Simulation summary

crystal  space group  case  method  remark  ΔE_f [eV/atom]
CoCu₃NiPt  P3m1  1 + 1 superlattice  r²SCAN  doubtful: it includes the strain energy of another functional's geometry  0.02
W2TiRuIr4  Pmm2  1 + 1 superlattice  PBE  doubtful: it includes the strain energy of another functional's geometry  -0.38
BaMoO₆SrZn  F4̄3m  1 + 1 superlattice  PBEsol  doubtful: it includes the strain energy of another functional's geometry  -2.41
CGeSi₆Sn₄  Pc  2 + 2 superlattice  LAK  doubtful: it includes the strain energy of another functional's geometry  0.33
PdFe2  I4/mmm  -  RPBE  doubtful: it includes the strain energy of another functional's geometry  -0.02
Ag₄LaTh  P6/mmm  1 + 1 superlattice  r²SCAN  -  -0.21
CoPtSi₂  P4mm  -  LDA  doubtful: it includes the strain energy of another functional's geometry  -0.55
Al₂LaO₆Sb  P4/mmm  1 + 1 superlattice  PBEsol  -  -2.67
HgPbTe₂  -  2D sheet  r2SCAN+D3(BJ)  -  -0.08
SSeTi  -  2D sheet  rev-vdW-DF2  -  -1.26
La2Pt4AlGeSi2  P4mm  1 + 1 superlattice  LDA  doubtful: it includes the strain energy of another functional's geometry  -1.08
CNTaZr  R3m  -  PET-OMat-S (machine-learned potential)  -  -1.16
Ag₂AuCu₄Sn  P3m1  1 + 1 superlattice  PET-OMAD-S (machine-learned potential)  -  0.18
Cd2SSe  P3m1  -  MACE-MPA-0 (machine-learned potential)  -  -0.64
AsGaInSb  R3m  -  PET-OMAD-S (machine-learned potential)  -  -0.17
C₂CsKPt  P2/c  2 + 2 superlattice  PET-OMAD-S (machine-learned potential)  -  -0.04
BrCsI₂Sn perovskite  P4/mmm  -  r²SCAN  -  -1.27
Se₄SnTi  P222₁  2 + 2 superlattice  PBEsol  -  -0.53
AsB₂In₂N₂Sb  R3m  2 + 2 superlattice  PBEsol  -  0.00
L12 Fe₃Pt  Pm3̄m  -  PET-OMat-S (machine-learned potential)  -  -0.08
Li2TeO3  Cc  -  r²SCAN  doubtful: it includes the strain energy of another functional's geometry  -1.70
indium sulfide  -  2D sheet  PBE+D3(BJ)  -  -0.59
Al₂AsP  R3m  -  PBEsol  -  -0.50
PbSSeSn  Pm  2 + 2 superlattice  LDA  -  -0.49